Calculated properties

Within rev-vdW-DF2, Ru(tmm)(CO)3 adsorbed on Ru(10-15) precovered with 8.9 O per nm² (1.69 nm² cell, tmm: trimethylenemethane) (remark: the layer rearranges into a higher form than its reference, and a lower one may exist; an adsorbed state may be short-lived; the layer has a lower arrangement that the search missed; the search may have missed a lower arrangement of the layer) is found to have a shortest ruthenium-ruthenium bond from adsorbate to surface of 2.73 angstrom, a shortest C–Ru bond length between adsorbate and surface of 2.05 angstrom, a shortest O–Ru bond length between adsorbate and surface of 2.18 angstrom, a d<sub>max</sub>(Ru-C) within the adsorbate of 2.21 angstrom, a longest C-C bond length in the adsorbate of 1.47 angstrom and a d<sub>max</sub>(C-O) within the adsorbate of 1.24 angstrom.